Calculated properties

Task: estimate the CCSD(T)//PBE0-D3(BJ) result for the gas-phase reaction Si(iBu)F3 → SiHF3 + Me2C=CH2 (remark: not checked against measurements).
Answer: reaction enthalpy at 298 K 118.9 kJ/mol

Task: estimate the a collision-limit estimate on ωB97M-V//PBE0-D3(BJ) result for the gas-phase reaction Si5H12 → Si(SiH3)3 + SiH3 (remark: not checked against measurements).
Answer: log10 of an upper bound on the high-pressure rate constant in s⁻¹ (200 °C) -14.9, log10 of an upper bound on the high-pressure rate constant in s⁻¹ (300 °C) -9.0 and log10 of an upper bound on the high-pressure rate constant in s⁻¹ (400 °C) -4.8

Q: What does HSE06 on r2SCAN geometries give for an O atom (bonded to 2 In and 2 Zn at 1.95 to 2.22 Å) in amorphous mixed oxide of indium, gallium and zinc in the atomic proportions 1:1:4 (pristine, quenched model 3) (remark: such values missed their lab check; a learned potential made the glass)?
A: The quadrupole coupling C_Q of ¹⁷O is -2.07 MHz.

Q: What does transition-state theory on r2SCAN+rVV10 give for tricarbonyl(cycloheptatriene)molybdenum adsorbed on a full inhibitor layer of butylphosphonic acid (bound by BuPO3H2 + OH* → PC4H10O3* + H2O; 5.4 per nm²), less one molecule per cell, on amorphous Al2O3 surface bearing 7.2 OH groups per nm² (cell footprint 1.11 nm²) (remark: not checked against measurements; one patch of a glass that a learned potential made; the reference layer relaxed to a lower form; the slab has a lower form; with estimated vibrations)?
A: The Arrhenius activation energy of molecular desorption (250 °C) is 0.64 eV, the log10 of the prefactor of molecular desorption in s⁻¹ (250 °C) is 17.9, the log10 of the rate constant of molecular desorption in s⁻¹ (150 °C) is 10.2, the log10 of the rate constant of molecular desorption in s⁻¹ (250 °C) is 11.7 and the log10 of the rate constant of molecular desorption in s⁻¹ (350 °C) is 12.7.

Task: estimate the DFT-HSE06 result for Tc replacing Ga in monoclinic InGaZnO$_{4}$ (IGZO) (space group P2/m, monoclinic) (Ga and Zn ordered in rows, charge +3, spin 1/2, about Cs symmetry, nucleus: O with 1 Tc at 1.76 Å, 1 Ga at 2.09 Å and 1 Zn at 2.23 Å, 1.76 Å from the atom with the most spin, mean of 2 alike).
Answer: principal ¹⁷O hyperfine value (smallest in size) 4.40 MHz, principal ¹⁷O hyperfine value (middle in size) 5.88 MHz, principal ¹⁷O hyperfine value (largest in size) -16.2 MHz and core-polarization part of the isotropic ¹⁷O hyperfine coupling 1.77 MHz

Task: estimate the r2SCAN+rVV10 result for the Ru monomer on W(110) with a quarter of the first-layer atoms replaced by Ta (remark: not checked against measurements; the added element's arrangement is assumed).
Answer: hopping diffusion barrier in the easiest direction 1.205 eV

Q: What does r2SCAN + Landauer transport give for B at the symmetric Σ9 (221)[1-10] tilt GB in Ir (fcc) (interstitial solute, areal density 1.13 nm⁻²) (remark: this method missed its lab check on pure metals' clean boundaries; may not be converged)?
A: The specific resistance added to the clean boundary's is 0.019 fΩ m², the specific resistance is 0.653 fΩ m², the mean electron reflection probability is 56.1 % and the Landauer conductance per area is 0.8587 ×10¹⁵ S/m².

Task: estimate the transition-state theory on HSE06-D3(BJ)//r2SCAN+rVV10 (no better than guessing on published processes) result for the initial uptake of SiH3Cl with no inhibitor on bare Si(100), with buckled dimers (p(2×2)) versus amorphous SiO2 with 4.1 OH per nm² (precursor at 10 Pa) (remark: r2SCAN+rVV10 missed its lab check on sticking probabilities; first steps on ideal surfaces, not a film's selectivity; one patch of a glass that a learned potential made; the slab has a lower form; this approach missed its lab check on selectivity).
Answer: log10 of the uptake rate on bare Si over that on SiO2 (400 °C) 7.1, log10 of the uptake rate on bare Si over that on SiO2 (500 °C) 6.3 and log10 of the uptake rate on bare Si over that on SiO2 (600 °C) 5.0

Q: What does harmonic transition-state theory on optB88-vdW//rev-vdW-DF2 give for the reaction Rh(acac)3* → Rh(CH3C(O)CHC(CH2)O)(acac)2* + H* on Si-terminated MnP-type RhSi(011) (axes b < a < c) (acac: acetylacetonate) (remark: the same calculation in rev-vdW-DF2 missed its lab check on barriers; the barrier may be too low, as DFT didn't follow the whole path)?
A: The log10 of the forward rate constant in s⁻¹ (200 °C) is 4.7, the log10 of the forward rate constant in s⁻¹ (300 °C) is 6.1, the log10 of the forward rate constant in s⁻¹ (400 °C) is 7.0, the log10 of the backward rate constant in s⁻¹ (300 °C, per site at unit coverages) is -14.4 and the log10 of the reaction probability per collision from the gas (300 °C) is 0.0.

Task: estimate the transition-state theory on optB88-vdW//r2SCAN+rVV10 result for H2 adsorbed on amorphous SiO2 (4.1 OH per nm²) that has undergone O-H* + WF6 → O-WF5* + HF (cell footprint 1.45 nm²) (remark: not checked against measurements; one patch of a glass that a learned potential made; the reference surface relaxed to a lower form; the slab has a lower form).
Answer: log10 of the rate constant of molecular desorption in s⁻¹ (150 °C) 12.7, log10 of the rate constant of molecular desorption in s⁻¹ (250 °C) 12.7, log10 of the rate constant of molecular desorption in s⁻¹ (350 °C) 12.7 and log10 of the rate constant of molecular desorption in s⁻¹ (450 °C) 12.6

Task: estimate the RPBE//rev-vdW-DF2 result for Zn(C2H5)* → Zn* + C2H5* on Co(0001).
Answer: activation barrier from the adsorbed reactant 1.28 eV

Q: What does r2SCAN+rVV10//rev-vdW-DF2 give for an adlayer of CH3 on Si-terminated NbSi2(10-12) (1.53 nm² cell) (remark: not checked against measurements; the surface itself rearranges; may be far too high, as forms that rebuild the surface were set aside)?
A: The mean adsorption energy per adsorbate (negative if bound) (9.8 per nm²) is -1.96 eV.